Within r2SCAN, osmium diffusing by the vacancy mechanism in Al3 Ni2 in P-3m1 (on the Ni sublattice, in a pair with one Ni vacancy) (remark: not checked against measurements) is found to have a binding energy of the solute–vacancy pair (positive values mean binding) of 0.13 eV. Within r2SCAN, Zn migration by the vacancy mechanism in NbSi2 in P6222 (on Si's site, paired with a vacancy of Si) (remark: not checked against measurements) is found to have a binding energy of the solute–vacancy pair (positive values mean binding) of 0.02 eV. Tantalum diffusing by the vacancy mechanism in trimolybdenum silicide in Pm-3n (on the Mo sublattice, in a pair with one Mo vacancy) was studied in optB86b-vdW on r2SCAN geometries (remark: not checked against measurements), where its binding energy of the solute–vacancy pair (positive values mean binding) equals 0.14 eV. Within RPBE on r2SCAN geometries, V migration by the vacancy mechanism in PtAl2 in Fm-3m (on Al's site, paired with a vacancy of Al) (remark: not checked against measurements) is found to have a binding energy of the solute–vacancy pair (positive values mean binding) of 0.03 eV. Pd migration by the vacancy mechanism in MoC in P-6m2 (on Mo's site, paired with a vacancy of Mo) was studied in PBEsol on r2SCAN geometries (remark: not checked against measurements), where its binding energy of the solute–vacancy pair (positive values mean binding) equals 0.71 eV. Palladium diffusing by the vacancy mechanism in nickel disilicide in Fm-3m (on the Si sublattice, in a pair with one Si vacancy) was studied in optB86b-vdW on r2SCAN geometries (remark: not checked against measurements; a lower, disordered structure isn't counted; may not be converged with the cell's size), where its binding energy of the solute–vacancy pair (positive values mean binding) equals -0.32 eV.